Simulation summary

CsTeSe₃(0 0 1) surface [P2₁/c, #14], 19.6 Å thick by hybrid DFT (HSE06) -> mean nearest-neighbor separation 2.650 Å, separation of the film's two opposite outermost atomic planes 18.94 Å, minimum interatomic distance 2.348 Å
SrReF₆(0 0 1) surface [Fm3̄m, #225], 13.0 Å thick by hybrid DFT (HSE06) -> mean nearest-neighbor separation 2.002 Å, separation of the film's two opposite outermost atomic planes 12.60 Å, minimum interatomic distance 1.891 Å
GaB₂As₂Sb(1 0 0) surface [Imm2, #44], 3.5 Å thick by DFT (r2SCAN) -> mean nearest-neighbor separation 2.104 Å, separation of the film's two opposite outermost atomic planes 2.602 Å, minimum interatomic distance 1.986 Å
KMnTe₂(1 0 0) surface [I4̄m2, #119], 6.4 Å thick by DFT (PBEsol) -> mean nearest-neighbor separation 2.769 Å, separation of the film's two opposite outermost atomic planes 4.840 Å, minimum interatomic distance 2.404 Å
ZrAgAl [P-6m2], (11-20) surface, 9.0 Å film by DFT (r2SCAN) -> mean nearest-neighbor separation 2.734 Å, separation of the film's two opposite outermost atomic planes 6.940 Å, minimum interatomic distance 2.536 Å
Ti₂Rh₃, (001) film, t ≈ 8 Å, outermost Rh atoms replaced with Ir by DFT (PBEsol) -> mean nearest-neighbor separation 2.557 Å, thickness between the outermost atoms 5.673 Å, nearest-neighbor distance between a substituted site and the rest of the film 2.515 Å
CoNi2Sn4 [C2/m], (110) surface, 11.3 Å film by DFT (r2SCAN) -> mean nearest-neighbor separation 2.516 Å, separation of the film's two opposite outermost atomic planes 10.63 Å, minimum interatomic distance 2.481 Å
FrSeO2F [P21/m], (010) surface, 9.9 Å film by hybrid DFT (HSE06) -> mean nearest-neighbor separation 1.966 Å, separation of the film's two opposite outermost atomic planes 8.915 Å, minimum interatomic distance 1.620 Å
Rb₂NiS₂, (010) film, thickness ≈ 11 Å, indices referred to the ordered cell, Se substituted for the outermost S by DFT (PBEsol) -> mean nearest-neighbor separation 2.634 Å, thickness between the outermost atoms 10.04 Å, nearest-neighbor distance between a substituted site and the rest of the film 2.328 Å
U2CrN3 [Immm], (010) surface, 3.7 Å film by DFT (PBEsol) -> mean nearest-neighbor separation 2.115 Å, separation of the film's two opposite outermost atomic planes 2.374 Å, minimum interatomic distance 2.054 Å
delta-Pd₂Al₃(112̄0) surface, 8.4 Å thick by DFT (r2SCAN) -> mean nearest-neighbor separation 2.516 Å, separation of the film's two opposite outermost atomic planes 6.351 Å, minimum interatomic distance 2.499 Å
Pd₆Au₃In₂Sb(0 0 1) surface [Immm, #71], 6.4 Å thick by DFT (r2SCAN) -> mean nearest-neighbor separation 2.747 Å, separation of the film's two opposite outermost atomic planes 4.693 Å, minimum interatomic distance 2.685 Å
ZnSe (zinc selenide) [R3m, #160], (112̄0) surface plane, 6.0 Å thick by hybrid DFT (HSE06) -> mean nearest-neighbor separation 2.406 Å, separation of the film's two opposite outermost atomic planes 4.312 Å, minimum interatomic distance 2.376 Å
Sc₅ZrP₆(0 1 0) surface [C2/m, #12], 11.1 Å thick by DFT (r2SCAN) -> mean nearest-neighbor separation 2.593 Å, separation of the film's two opposite outermost atomic planes 9.539 Å, minimum interatomic distance 2.516 Å
NbCo [Pnma], (010) surface, 7.9 Å film by DFT (r2SCAN) -> mean nearest-neighbor separation 2.441 Å, separation of the film's two opposite outermost atomic planes 5.825 Å, minimum interatomic distance 2.439 Å
TiMn2Al [Fm-3m], (110) surface, 4.2 Å film by DFT (r2SCAN) (remark: doubtful) -> mean nearest-neighbor separation 2.580 Å, separation of the film's two opposite outermost atomic planes 2.650 Å, minimum interatomic distance 2.576 Å
Sc₂Pd₂Ge₃(0 1 0) surface [Cmcm, #63], 8.8 Å thick by DFT (r2SCAN) -> mean nearest-neighbor separation 2.579 Å, separation of the film's two opposite outermost atomic planes 6.853 Å, minimum interatomic distance 2.447 Å
TaRuSi [Pnma], (010) surface, 5.8 Å film by DFT (r2SCAN) -> mean nearest-neighbor separation 2.428 Å, separation of the film's two opposite outermost atomic planes 3.956 Å, minimum interatomic distance 2.273 Å
Ba₂PN₃(1 1 0) surface [Cmcm, #63], 5.5 Å thick by DFT (r2SCAN) -> mean nearest-neighbor separation 1.975 Å, separation of the film's two opposite outermost atomic planes 4.551 Å, minimum interatomic distance 1.590 Å
MoCoGa [F-43m], (110) surface, 7.9 Å film by DFT (r2SCAN) -> mean nearest-neighbor separation 2.333 Å, separation of the film's two opposite outermost atomic planes 6.053 Å, minimum interatomic distance 2.302 Å
RbK₂NbO₄(1 0 0) surface [I4̄2m, #121], 14.8 Å thick by DFT (PBEsol) -> mean nearest-neighbor separation 2.160 Å, separation of the film's two opposite outermost atomic planes 13.35 Å, minimum interatomic distance 1.850 Å
Cu₂Al(0 0 1) surface [Cmcm, #63], 8.5 Å thick by DFT (r2SCAN) -> mean nearest-neighbor separation 2.524 Å, separation of the film's two opposite outermost atomic planes 6.569 Å, minimum interatomic distance 2.510 Å
WGe₂ (tungsten digermanide), (101) film, t ≈ 12 Å, outermost Ge atoms replaced with As by DFT (PBEsol) -> mean nearest-neighbor separation 2.636 Å, thickness between the outermost atoms 11.31 Å, nearest-neighbor distance between a substituted site and the rest of the film 2.604 Å
TiTaCu(1 0 0) surface [P4/nmm, #129], 9.5 Å thick by DFT (r2SCAN) -> mean nearest-neighbor separation 2.611 Å, separation of the film's two opposite outermost atomic planes 7.825 Å, minimum interatomic distance 2.499 Å